DFT results

Q: What does PBE+D3(BJ) give for TaVS4 (space group P-6m2)?
A: The magnetic moment is 0.16 μB per atom.

Task: estimate the DFT-r2SCAN result for ordered Zn0.25Hg0.75Te (space group P-43m).
Answer: ΔEf -0.28 eV atom⁻¹

Q: What does DFT-r2SCAN give for ordered Hf0.25Ti0.75Si0.75Ge0.25 (space group Pm)?
A: The cell volume per atom is 15.6 Å³ per atom.

Task: estimate the PET-OMAD-S+D3(BJ) (machine-learned potential) result for Cs2Te (space group Fm-3m).
Answer: ΔEf -1.04 eV atom⁻¹
When Cs2Te (Pnma) is measured, the formation enthalpy is -361.42 kJ/mol, or -1.2486 eV/atom (solution calorimetry).